DFT results

[r2SCAN+U] NiTh(BO3)2 in R-3, (10-11) surface: E_surf = 0.93 J/m2
[r2SCAN+rVV10] (110) carbon subsulfide surface in No. 64: E_surf = 0.12 J/m2
[r²SCAN] (210) La3SnC surface in No. 221 (remark: perhaps lowered by a distortion): E_surf = 0.92 J/m2
[r²SCAN] (100) LaNi4Ru surface in No. 65: E_surf = 1.90 J/m2
[r²SCAN] (110) Ni7Si surface in No. 212: E_surf = 2.33 J/m2
[r²SCAN] Ba3B2N4 in P212121, (001) surface (remark: may be polar): E_surf = 0.80 J/m2
[r²SCAN] (11-23) Pt2Bi3 surface in No. 148: E_surf = 0.66 J/m2
[r²SCAN] (010) β-magnesium molybdate surface in No. 12: E_surf = 0.45 J/m2
[r²SCAN] (14-50) Zn6Be21GeTe28 surface in No. 146: E_surf = 0.34 J/m2
[r2SCAN+rVV10] (100) Rh2PdGa4 surface in No. 123, another cut: E_surf = 1.30 J/m2
[r2SCAN+rVV10] (001) RbGaSe2 surface in No. 15: E_surf = 0.29 J/m2
[r²SCAN] Sc2VO4(PO4) in I-4m2, (100) surface: E_surf = 0.65 J/m2